Simulation summary

Crystal & System & Method & Remark & Increase in s-electron count within the atomic sphere relative to the same atom without the defect \\
\hline
amorphous InGaZnO4 of low density (5.53 g/cm³) & Zn atom (with a share of the trapped electrons; neighbours O at 1.96, 2.06 and 2.12 Å; nearest metal Ga at 2.55 Å; 1.65 Å from the defect) at an O vacancy (charge 0; the missing O was bonded to 2 In, 1 Ga and 1 Zn; nearest metals Ga at 1.4 Å, Zn at 1.6 Å, In at 2.5 Å, In at 2.9 Å and Ga at 3.1 Å) & DFT-r2SCAN & a learned potential made the glass & 0.05 \\